At the r2SCAN level, Hf3Cu2In3 [P-62m] shows an absorption of a small sphere in water (400 to 700 nm) of 14 μm²/μm³ and an absorption of a small sphere in water (700 to 1350 nm) of 3.5 μm²/μm³.
At the r2SCAN level, Pd2Bi [Cmc21] shows an absorption of a small sphere in water (400 to 700 nm) of 19 μm²/μm³ and an absorption of a small sphere in water (700 to 1350 nm) of 4.4 μm²/μm³.
At the r2SCAN level, La2ScIn3 [P4/mmm] shows an absorption of a small sphere in water (400 to 700 nm) of 18 μm²/μm³ and an absorption of a small sphere in water (700 to 1350 nm) of 4.5 μm²/μm³.
At the r2SCAN level, Mg8PtCu2 [C2/m, monoclinic] shows an absorption of a small sphere in water (400 to 700 nm) of 14 μm²/μm³ and an absorption of a small sphere in water (700 to 1350 nm) of 3.1 μm²/μm³.
At the r2SCAN level, AgGa4Sn [C2/m, monoclinic] shows an absorption of a small sphere in water (400 to 700 nm) of 6.8 μm²/μm³ and an absorption of a small sphere in water (700 to 1350 nm) of 1.9 μm²/μm³.
At the r2SCAN level, Ni8GaAs2 [C2/m, monoclinic] shows an absorption of a small sphere in water (400 to 700 nm) of 20 μm²/μm³ and an absorption of a small sphere in water (700 to 1350 nm) of 4.7 μm²/μm³.
According to r2SCAN, Sc2IrZn [P4/mmm] has an absorption of a small sphere in water (400 to 700 nm) of 17 μm²/μm³ and an absorption of a small sphere in water (700 to 1350 nm) of 7.1 μm²/μm³.
According to r2SCAN, Ca2Sc3S6 [C2/m, monoclinic] has an absorption of a small sphere in water (400 to 700 nm) of 1.2 μm²/μm³ and an absorption of a small sphere in water (700 to 1350 nm) of 8.2 μm²/μm³.
At the r2SCAN level, Cu2Ag8In [C2/m, monoclinic] shows an absorption of a small sphere in water (400 to 700 nm) of 32 μm²/μm³ and an absorption of a small sphere in water (700 to 1350 nm) of 0.71 μm²/μm³.
According to r2SCAN, ZrCr2 [Cmcm] has an absorption of a small sphere in water (400 to 700 nm) of 13 μm²/μm³ and an absorption of a small sphere in water (700 to 1350 nm) of 4.6 μm²/μm³.
At the r2SCAN level, CoPt3 [P-6m2, hexagonal] shows an absorption of a small sphere in water (400 to 700 nm) of 12 μm²/μm³ and an absorption of a small sphere in water (700 to 1350 nm) of 2.8 μm²/μm³.
At the r2SCAN level, La2Rh3PtSn4 [P-4m2, tetragonal] shows an absorption of a small sphere in water (400 to 700 nm) of 23 μm²/μm³ and an absorption of a small sphere in water (700 to 1350 nm) of 8.1 μm²/μm³.
At the r2SCAN level, Ni2CuB2 [P4/mbm, tetragonal] shows an absorption of a small sphere in water (400 to 700 nm) of 19 μm²/μm³ and an absorption of a small sphere in water (700 to 1350 nm) of 6.7 μm²/μm³.
At the r2SCAN level, CoNi [P-6m2] shows an absorption of a small sphere in water (400 to 700 nm) of 11 μm²/μm³ and an absorption of a small sphere in water (700 to 1350 nm) of 3.7 μm²/μm³.
According to r2SCAN, PdZnInGa [I4mm, tetragonal] has an absorption of a small sphere in water (400 to 700 nm) of 14 μm²/μm³ and an absorption of a small sphere in water (700 to 1350 nm) of 3.0 μm²/μm³.
At the r2SCAN level, ScTa2Fe3 [P4/mmm] shows an absorption of a small sphere in water (400 to 700 nm) of 9.9 μm²/μm³ and an absorption of a small sphere in water (700 to 1350 nm) of 4.2 μm²/μm³.
According to r2SCAN, RhZnGa2 [Cmcm, orthorhombic] has an absorption of a small sphere in water (400 to 700 nm) of 14 μm²/μm³ and an absorption of a small sphere in water (700 to 1350 nm) of 4.7 μm²/μm³.
At the r2SCAN level, U2RuC2 [I4/mmm] shows an absorption of a small sphere in water (400 to 700 nm) of 12 μm²/μm³ and an absorption of a small sphere in water (700 to 1350 nm) of 3.9 μm²/μm³.
According to r2SCAN, Pr2Ru3Ge5 [Ibam, orthorhombic] has an absorption of a small sphere in water (400 to 700 nm) of 12 μm²/μm³ and an absorption of a small sphere in water (700 to 1350 nm) of 5.2 μm²/μm³.
According to r2SCAN, Ca3Pt7B2 [R-3m, rhombohedral] has an absorption of a small sphere in water (400 to 700 nm) of 20 μm²/μm³ and an absorption of a small sphere in water (700 to 1350 nm) of 3.7 μm²/μm³.
At the r2SCAN level, BaSn5 [P6/mmm] shows an absorption of a small sphere in water (400 to 700 nm) of 8.9 μm²/μm³ and an absorption of a small sphere in water (700 to 1350 nm) of 2.7 μm²/μm³.
At the r2SCAN level, CsGa7 [R-3m, rhombohedral] shows an absorption of a small sphere in water (400 to 700 nm) of 8.2 μm²/μm³ and an absorption of a small sphere in water (700 to 1350 nm) of 2.2 μm²/μm³.
According to r2SCAN, IrTeSe2 [P1, triclinic] has an absorption of a small sphere in water (400 to 700 nm) of 9.8 μm²/μm³ and an absorption of a small sphere in water (700 to 1350 nm) of 2.0 μm²/μm³.
At the r2SCAN level, Pd3Zn8 [C2/m] shows an absorption of a small sphere in water (400 to 700 nm) of 20 μm²/μm³ and an absorption of a small sphere in water (700 to 1350 nm) of 3.6 μm²/μm³.
At the r2SCAN level, TiPtZn [Cmcm, orthorhombic] shows an absorption of a small sphere in water (400 to 700 nm) of 15 μm²/μm³ and an absorption of a small sphere in water (700 to 1350 nm) of 4.5 μm²/μm³.
At the r2SCAN level, Zr2VN2 [C2/m, monoclinic] shows an absorption of a small sphere in water (400 to 700 nm) of 15 μm²/μm³ and an absorption of a small sphere in water (700 to 1350 nm) of 5.6 μm²/μm³.
At the r2SCAN level, Mg4Pd2In5 [P2/m, monoclinic] shows an absorption of a small sphere in water (400 to 700 nm) of 9.8 μm²/μm³ and an absorption of a small sphere in water (700 to 1350 nm) of 1.9 μm²/μm³.
At the r2SCAN level, Pt6Bi2P [C2/m, monoclinic] shows an absorption of a small sphere in water (400 to 700 nm) of 12 μm²/μm³ and an absorption of a small sphere in water (700 to 1350 nm) of 4.4 μm²/μm³.
According to r2SCAN, Sr2Au3Zn5 [P-4m2, tetragonal] has an absorption of a small sphere in water (400 to 700 nm) of 25 μm²/μm³ and an absorption of a small sphere in water (700 to 1350 nm) of 4.0 μm²/μm³.
According to r2SCAN, Sc2HfZr3N6 [C2/m, monoclinic] has an absorption of a small sphere in water (400 to 700 nm) of 53 μm²/μm³ and an absorption of a small sphere in water (700 to 1350 nm) of 1.8 μm²/μm³.
According to r2SCAN, La2AlGe3 [Imm2, orthorhombic] has an absorption of a small sphere in water (400 to 700 nm) of 16 μm²/μm³ and an absorption of a small sphere in water (700 to 1350 nm) of 5.9 μm²/μm³.
At the r2SCAN level, LaMgIn2 [Cmcm, orthorhombic] shows an absorption of a small sphere in water (400 to 700 nm) of 14 μm²/μm³ and an absorption of a small sphere in water (700 to 1350 nm) of 4.5 μm²/μm³.